{"compound": "indium phosphide InP", "space_group": "F-43m, #216", "system": "ordered alloy with C on 1 of 8 In sites, neutral In7CP8 cell of symmetry F-43m", "method": "RPBE", "average lattice parameter a referred to the host unit cell [angstrom]": 5.842}
{"compound": "gallium arsenide GaAs", "space_group": "F-43m, #216", "system": "ordered alloy with C on 1 of 8 As sites, neutral Ga8As7C cell of symmetry F-43m", "method": "RPBE", "average lattice parameter a referred to the host unit cell [angstrom]": 5.656}
{"compound": "aluminum nitride AlN", "space_group": "P6_3mc, #186", "system": "ordered alloy with Sc on 1 of 2 Al sites, wurtzite structure, neutral AlScN2 cell of symmetry P3m1, Sc fills whole (0001) planes", "method": "r²SCAN", "average lattice parameter a referred to the host unit cell [angstrom]": 3.320, "mean cell parameter c, normalised to the host cell [angstrom]": 5.168, "solute-induced change in volume ΔV per atom of scandium, referenced to the pure matrix [Å3]": 7.8}
{"compound": "Si", "space_group": "Fd-3m, #227", "system": "ordered alloy with Sb on 1 of 16 Si sites, neutral Si15Sb cell of symmetry F-43m", "method": "r²SCAN", "average lattice parameter a referred to the host unit cell [angstrom]": 5.496, "solute-induced change in volume ΔV per atom of antimony, referenced to the pure matrix [Å3]": 10.0}
{"compound": "C", "space_group": "Fd-3m, #227", "system": "ordered alloy with N on 1 of 16 C sites, neutral C15N cell of symmetry R3m", "method": "RPBE", "remark": "may be of another magnetic state", "average lattice parameter a referred to the host unit cell [angstrom]": 3.609, "average lattice angle α of the host cell [°]": 88.78, "mean cell angle β (of the host's cell) [degrees]": 91.22, "mean cell angle γ (of the host's cell) [degrees]": 91.22}
{"compound": "gallium nitride GaN", "space_group": "P6_3mc, #186", "system": "ordered alloy with Sc on 1 of 4 Ga sites, wurtzite structure, neutral Ga3ScN4 cell of symmetry P3m1, Sc fills whole (0001) planes", "method": "RPBE", "average lattice parameter a referred to the host unit cell [angstrom]": 3.316, "mean cell parameter c, normalised to the host cell [angstrom]": 5.368}